{"compound": "AlSbO3S", "space_group": "No. 5", "method": "r2SCAN+rVV10", "magnetization M [μ_B/atom]": 0.0}
{"compound": "Nd2PdPb", "space_group": "No. 140", "method": "DFT-r2SCAN", "remark": "4f moments left out", "magnetization M [μ_B/atom]": 0.2}
{"compound": "CrO(OH)", "space_group": "Pmn21", "method": "r2SCAN+U", "magnetization M [μ_B/atom]": 0.0}
{"compound": "TiMo2In", "space_group": "No. 99", "method": "DFT-r2SCAN", "magnetization M [μ_B/atom]": 0.0}
{"compound": "Cu3NiO6", "space_group": "No. 1", "method": "r2SCAN+U", "remark": "the magnetic order is undecided", "magnetization M [μ_B/atom]": 0.1}
{"compound": "PdSi6", "space_group": "No. 63", "method": "DFT-r2SCAN", "magnetization M [μ_B/atom]": 0.0}
{"compound": "SiS3", "space_group": "No. 14", "method": "r2SCAN+rVV10", "magnetization M [μ_B/atom]": 0.0}
{"compound": "NaLaFe2O6", "space_group": "No. 155", "method": "DFT-r2SCAN", "magnetization M [μ_B/atom]": 0.8}
{"compound": "CaCuMgVSe4", "space_group": "P1", "method": "DFT-r2SCAN", "remark": "the magnetic order is undecided", "magnetization M [μ_B/atom]": 0.2}
{"compound": "MoPNSe3", "space_group": "No. 12", "method": "r2SCAN+rVV10", "magnetization M [μ_B/atom]": 0.0}
{"compound": "Zr3OsB4", "space_group": "Pmmm", "method": "DFT-r2SCAN", "magnetization M [μ_B/atom]": 0.0}
{"compound": "Fr2Nd2MgCdPo6", "space_group": "P3m1", "method": "r2SCAN+rVV10", "remark": "4f moments left out", "magnetization M [μ_B/atom]": 0.0}
{"compound": "Ni4Mo11N16", "space_group": "No. 156", "method": "DFT-r2SCAN", "remark": "the magnetic order is undecided", "magnetization M [μ_B/atom]": 0.1}
{"compound": "V3O4F2", "space_group": "Pmn21", "method": "r2SCAN+U", "magnetization M [μ_B/atom]": 0.6}
{"compound": "La2BiS", "space_group": "No. 166", "method": "DFT-r2SCAN", "magnetization M [μ_B/atom]": 0.0}
{"compound": "BeScON", "space_group": "No. 29", "method": "DFT-r2SCAN", "magnetization M [μ_B/atom]": 0.0}